| crystal | case | functional | remark | result |
|---|---|---|---|---|
| the aqueous equilibrium [Cd(H2O)7]²⁺ + C2H3O2⁻ ⇌ [Cd(C2H3O2)(H2O)5]⁺ + 2 H2O | ligand, in any protonation state: acetate | ωB97M-V/SMD//B3LYP-D4 with 12 explicit outer waters | this method missed its lab check; the method's mean absolute error on like measurements is 1.8 log units | log K for binding at 25 °C 2.2; standard free energy of reaction (ΔG°_r, 25 °C) -12.7 kJ/mol |
| binding of C2H6O7P2²⁻ to [Bi(H2O)8]³⁺ in water to give [Bi(C2H6O7P2)(H2O)6]⁺ and 2 H2O | ligand, in any protonation state: 1-hydroxyethane-1,1-diphosphonate | PBE0-D3(BJ)/SMD//B3LYP-D4 with no outer waters | the same calculation in ωB97M-V/SMD missed its lab check; the method's mean absolute error on like measurements is 8.8 log units | log K for binding at 25 °C 19.8 |
| reaction [CoCl(H2O)5]²⁺(aq) + Cl⁻(aq) ⇌ [CoCl2(H2O)4]⁺(aq) + H2O | - | ωB97M-V/SMD//B3LYP-D4 with no outer waters | this method missed its lab check; the method's mean absolute error on like measurements is 8.1 log units; a closed shell was kept, though an open one is lower | log K for binding at 25 °C 10.0; standard free energy of reaction (ΔG°_r, 25 °C) -56.9 kJ/mol |
| the aqueous equilibrium [CeF5]²⁻ + F⁻ ⇌ [CeF6]³⁻ | - | r²SCAN-D4/SMD//B3LYP-D4 with no outer waters | the same calculation in ωB97M-V/SMD missed its lab check; the method's mean absolute error on like measurements is 8.8 log units; Ce's f orbital was held fixed, which can move it by several kJ/mol | log K for binding at 25 °C 7.1 |
| [AlF4(H2O)2]⁻ + F⁻ = [AlF5(H2O)]²⁻ + H2O (aqueous) | - | ωB97M-V/SMD//B3LYP-D4 with 12 explicit outer waters plus a DLPNO-CCSD(T) correction found without them | the same calculation in ωB97M-V/SMD missed its lab check; the method's mean absolute error on like measurements is 2.3 log units | log K for binding at 25 °C -1.8 |
| formation of [Cu(H3SiO4)2(H2O)3] and 2 H2O from [Cu(H3SiO4)(H2O)5]⁺ and H3SiO4⁻ in aqueous solution | ligand, in any protonation state: silicate | ωB97M-V/SMD//B3LYP-D4 with 12 explicit outer waters | this method missed its lab check; the method's mean absolute error on like measurements is 1.8 log units | log K for binding at 25 °C 2.3; standard free energy of reaction (ΔG°_r, 25 °C) -13.3 kJ/mol |
| reaction of [Co(NH3)3(H2O)3]²⁺ with NH3 in water to give [Co(NH3)4(H2O)2]²⁺ and H2O | - | LC-ωPBE-D3(BJ)/SMD//B3LYP-D4 with no outer waters | the same calculation in ωB97M-V/SMD missed its lab check; the method's mean absolute error on like measurements is 8.8 log units | log K for binding at 25 °C 5.0 |
| reaction of [Ce(C2H3O2)(H2O)7]²⁺ with C2H3O2⁻ in water to give [Ce(C2H3O2)2(H2O)6]⁺ and H2O | ligand, in any protonation state: acetate | ωB97M-V/SMD//B3LYP-D4 with 12 explicit outer waters | this method missed its lab check; the method's mean absolute error on like measurements is 1.8 log units | log K for binding at 25 °C 3.2; standard free energy of reaction (ΔG°_r, 25 °C) -18.4 kJ/mol |